DFT results

Calculations on SiMe3Cl adsorbed on hydroxylated β-Ga2O3(010), with 5.8 terminal OH and 5.8 bridging OH per nm² (coverage 0.73 per nm², intact) with r2SCAN+rVV10 (remark: at best metastable, as a reacted form is lower in r2SCAN+rVV10) yield a shortest nonbonded distance from adsorbate Cl to surface Ga of 3.09 Å and a largest change in Si-Cl bond length on adsorption of 0.038 Å.